Within SCAN, ordered In0.5Ga0.5AlBP3 in P1, no. 1 (remark: doubtful: it includes the strain energy of another functional's geometry) is found to have an InAlBP3–GaAlBP3 mixing energy (Cm endmembers as reference) of 6.524 meV atom⁻¹.